DFT-PBEsol run on Q³ α-cristobalite SiO₂(101) surface (4.9 SiOH nm⁻²), band of the O-H stretch of weakly hydrogen-bonded OH bonded to Si (the lower in wavenumber of 2 such; one mode per cell) at the reacting site before the step Hf-O-H* + AlMe3 → Hf-O-AlMe2* + CH4 (earlier: HfCl4 binds at O-H and loses Cl as HCl, then H2O replaces the grafted group's Cl with OH, releasing HCl (three times)), 1.6 nm² per periodic cell (remark: not checked against measurements; rough, from few k-points) finished: infrared intensity (per cell, summed over both in-plane directions) = 520 km/mol